Computed values

We ran HSE06 on the (10-10) surface of ZnIr2Sn2 (P-3m1) (11.3 Å film) (remark: doubtful: it includes the strain energy of another functional's geometry) and found that its surface energy γ is 1.65 J/m².
We ran HSE06 on SrAu6Ge(10-10) surface (R-3m, No. 166) (9.9 Å thick film) (remark: doubtful: it includes the strain energy of another functional's geometry) and found that its surface energy γ is 0.50 J/m².